Calculated properties

At the PET-MAD-S 1.6 (machine-learned potential) level, TaNbS2F4 (P4/mmm) (1/1 superlattice) shows an elastic constant C44 of 25.49 GPa.
At the PET-MAD-S 1.6+D3(BJ) (machine-learned potential) level, MoTeSe (R3m) shows an elastic constant C44 of 16.78 GPa, a highest phonon frequency at q = 0 for the cell used in the calculation of 313.3 cm-1 and a VRH Poisson's ratio of 0.204.
At the MACE-MPA-0 (machine-learned potential) level, SrPd2AsP (I4mm) shows an elastic constant C44 of 36.38 GPa, a highest phonon frequency at q = 0 for the cell used in the calculation of 229.1 cm-1, a VRH Poisson's ratio of 0.340, a speed of sound (longitudinal, polycrystalline) of 4.149 km s⁻¹, a shear sound speed (polycrystalline) of 2.044 km s⁻¹ and a Debye temperature ΘD from the average sound velocity of 255.3 K.
According to GGA-PBEsol, In2PSb (P-4m2) has an elastic constant C44 of 30.81 GPa, a highest phonon frequency at q = 0 for the cell used in the calculation of 276.0 cm-1, a VRH Poisson's ratio of 0.298, a calculated Vickers hardness (empirical relation) of 3.682 GPa, a speed of sound (longitudinal, polycrystalline) of 3.989 km s⁻¹ and a shear sound speed (polycrystalline) of 2.139 km s⁻¹.
According to PET-OMAD-S (machine-learned potential), ZrTiNbN3 (P3m1) has an elastic constant C44 of 186.8 GPa, a VRH Poisson's ratio of 0.288, a speed of sound (longitudinal, polycrystalline) of 7.804 km s⁻¹, a shear sound speed (polycrystalline) of 4.262 km s⁻¹ and a Debye temperature ΘD from the average sound velocity of 645.8 K.
According to SevenNet-l3i5 (machine-learned potential), Mn2Cu2Cd2AlIn (P4mm) (1/1 superlattice) has an elastic constant C44 of 37.13 GPa, a VRH Poisson's ratio of 0.356, a speed of sound (longitudinal, polycrystalline) of 3.839 km s⁻¹, a shear sound speed (polycrystalline) of 1.817 km s⁻¹ and a Debye temperature ΘD from the average sound velocity of 241.7 K.
According to Stillinger-Weber (force field), HgZnSTe (P3m1) has an elastic constant C44 of 21.65 GPa and a highest phonon frequency at q = 0 for the cell used in the calculation of 399.5 cm-1.
At the PET-OMAD-S (machine-learned potential) level, YAuZn (I4mm) shows an elastic constant C44 of 19.33 GPa and a highest phonon frequency at q = 0 for the cell used in the calculation of 193.2 cm-1.
According to PET-OMat-S (machine-learned potential), FeRuCo3Ni3 (P-4m2) (1/1 superlattice) has an elastic constant C44 of 129.8 GPa and a highest phonon frequency at q = 0 for the cell used in the calculation of 260.1 cm-1.
According to MACE-MPA-0 (machine-learned potential), Ni7Si4 (P-6m2) has an elastic constant C44 of 50.86 GPa and a highest phonon frequency at q = 0 for the cell used in the calculation of 398.8 cm-1.
At the PET-OMat-S (machine-learned potential) level, CoNiSi2Ge2 (P4/mmm) (2/2 superlattice) shows an elastic constant C44 of 41.53 GPa.
According to GGA-PBEsol, In2Ga2P2SbAs (P3m1) (1/1 superlattice) (remark: doubtful) has an elastic constant C44 of 23.36 GPa, a VRH Poisson's ratio of 0.283, a calculated Vickers hardness (empirical relation) of 4.591 GPa, a speed of sound (longitudinal, polycrystalline) of 4.430 km s⁻¹, a shear sound speed (polycrystalline) of 2.436 km s⁻¹ and a Debye temperature ΘD from the average sound velocity of 274.9 K.